Calculated properties

Task: estimate the r2SCAN on HSE06 geometries result for an iron substitutional (FeC) in cubic diamond (C) (charge -1, spin 1/2, about C3v symmetry, nucleus: C with 4 C at 1.49 to 1.55 Å, 2.51 Å from the atom with the most spin, mean of 3 alike) (remark: in a test radical the isotropic part was over 25% off the all-electron value).
Answer: carbon-13 contact hyperfine coupling -15.1 MHz and ¹³C anisotropic hyperfine parameter b (A∥ = a + 2b) 0.56 MHz

Q: What does HSE06 give for Ga on Si's site next to Mg on Si's site in 4H-SiC [P63mc] (4H polytype, charge -1, spin 1, on the hexagonal site of Si and the quasi-cubic site of Si, about C1 symmetry, nucleus: C with 2 Si at 1.81 to 1.82 Å, 1 Ga at 1.98 Å and 1 Mg at 2.11 Å, with the most spin) (remark: the ground state is unsure)?
A: The carbon-13 contact hyperfine coupling is 23.1 MHz, the ¹³C anisotropic hyperfine parameter b (A∥ = a + 2b) is 26.3 MHz, the local spin population from Voronoi analysis is 0.567 electrons, the integrated s spin density inside the atomic PAW sphere is 0.017 electrons and the Np↑ − Np↓ in the atom's PAW sphere is 0.305 electrons.

Q: What does DD-PBE0 on HSE06 geometries give for a vacancy–carbon defect pair (VB–CB) in h-BN [P6_3/mmc] (at the measured lattice, charge -1, spin 1/2, about Cs symmetry, nucleus: C with 3 N at 1.27 to 1.42 Å, part of the defect, 3.0 Å from the atom with the most spin)?
A: The carbon-13 contact hyperfine coupling is -0.65 MHz, the ¹³C anisotropic hyperfine parameter b (A∥ = a + 2b) is 0.54 MHz and the local spin population from Voronoi analysis is -0.001 electrons.

Task: estimate the PBEsol on HSE06 geometries result for a gallium–carbon defect pair (GaZr–CO) in monoclinic ZrO2 [P2_1/c] (charge +2, spin 1/2, on the O site with 3 Zr at a mean 2.09 Å, about C1 symmetry, nucleus: C with 2 O at 1.34 Å, 1 Ga at 1.90 Å and 1 Zr at 2.68 Å, part of the defect and with the most spin).
Answer: carbon-13 contact hyperfine coupling 34.8 MHz, ¹³C anisotropic hyperfine parameter b (A∥ = a + 2b) 39.0 MHz and local spin population from Voronoi analysis 0.419 electrons